DFT-PBE predicts that PdPtS2 in P-3m1 has a density of states within about 0.2 eV of the Fermi level of 0.397 states/eV per atom.
r2SCAN+rVV10 predicts that monoclinic V<sub>4</sub>GeSn<sub>3</sub> in Cm has a volume of 20 Å³ per atom.